compound & system & theory & remark & coverage-induced shift of the transition-state energy from its clean-surface value, both relative to the gas phase [eV] \\
\hline
reaction HCOOH* → HCO* + OH* on Ru(0001) precovered with 1.3 dmpd per nm² & 1.59 nm² cell, dmpd: 2,4-dimethylpentadienyl & RPBE//rev-vdW-DF2 & the clean surface's cell may differ in width & 0.11 \\
reaction Mo(PhEt)2* → Mo(PhEt)* + PhEt* on Mo(321) precovered with 9.0 NH per nm² & 1.67 nm² cell, PhEt: ethylbenzene & r2SCAN+rVV10//rev-vdW-DF2 & the same calculation in rev-vdW-DF2 missed its lab check on clean surfaces' barriers; the saddle has no imaginary mode on a rigid slab; the layer rearranges into a higher form than its reference, and a lower one may exist; the search may have missed a lower arrangement of the layer; getting through the layer probably has a higher barrier; it binds differently on the clean surface; the top lies below the separated reactants or products & 4.92 \\
reaction Ir(acac)3* → Ir(CH3C(O)CC(CH3)O)(acac)2* + H* on Ir(211) precovered with 5.5 CH3 per nm² & 1.82 nm² cell, acac: acetylacetonate & RPBE//rev-vdW-DF2 & - & 2.61 \\
elementary step CH3CH2OH* → CH3CH2O* + H* on Rh(111) precovered with 1.9 cyclopentadienyl groups per nm² & slab cell with a surface area of 1.57 nm² & optB88-vdW//rev-vdW-DF2 & the same calculation in rev-vdW-DF2 missed its lab check on clean surfaces' barriers; it binds differently on the clean surface; the clean surface's cell may differ in width & -0.08 \\